Simulation summary

DFT (PBEsol) run on B1 cadmium sulphide, silver atom occupying a cadmium lattice site, 1 in 16 finished: lattice parameter along the a axis = 5.393 Å, average distance from the dopant site to its 6 nearest neighbors = 2.697 Å, relative change in mean atomic volume = -0.653 %
MACE-MPA-0 (machine-learned potential) run on Ni2GeSi(100) slab [P21, #4], 14.0 Å film finished: surface formation energy = 0.72 J/m2
vdW-DF-cx run on Si2CGe [Pmc21, #26] finished: D(E) averaged from about 0.4 eV below to about 0.4 eV above E_F = 0.091 states/eV per atom
PBE0 run on BeF2 [P6222] finished: calculated widest DOS gap near the Fermi level E_F = 11.20 eV, calculated energy separation between the highest filled and lowest empty states = 11.20 eV
DFT-LDA run on zinc blende SnGe(110) slab, 4.3 Å film, hydrogen-capped (remark: doubtful: it includes the strain energy of another functional's geometry) finished: γ (relative to bulk and molecular H2) = 0.347 J/m2
r2SCAN meta-GGA run on wurtzite gallium(III) arsenide(11-20) slab [P63mc, #186], 6.0 Å film finished: calculated band-gap energy = 1.10 eV; vs observed: bulk GaAs (phase not stated): band gap 1.42 eV (298 K, direct, high purity)
DFT (PBE) run on PtNiGe2(010) slab [Pmn21, #31], 16.7 Å film finished: ⟨d_NN⟩ = 2.444 Å, vertical distance between the film's topmost and bottommost nuclei = 15.88 Å, smallest interatomic separation = 2.430 Å
DFT (PBEsol) run on HfCoNiSi2(100) slab [P4/nmm, #129], 5.5 Å film finished: surface formation energy = 2.69 J/m2
r2SCAN meta-GGA run on HfZr7N8 [C2/m, #12] finished: lattice parameter along the a axis = 11.20 Å, b = 6.480 Å, cell length c = 5.607 Å, mass density = 8.036 g/cm3, ⟨d_NN⟩ = 2.268 Å, angle β between the conventional lattice vectors a and c = 109.4 degrees
r2SCAN+D3(BJ)-ATM run on D023 zirconium trialuminide, neutral aluminum on the zirconium site, 40-atom cell finished: D(E) averaged from about 0.4 eV below to about 0.4 eV above E_F = 0.299 states/eV per atom
MACE-MPA-0+D3(BJ) (machine-learned potential) run on InGaAl6As8 [P1, #1] finished: excess enthalpy over a mechanical mixture of Cc GaAl3As4 and Cc InAl3As4 = 2.370 meV/atom
r2SCAN meta-GGA run on CSi2(110) slab [Imma, #74], 11.3 Å film (remark: doubtful: it includes the strain energy of another functional's geometry) finished: surface formation energy = 1.20 J/m2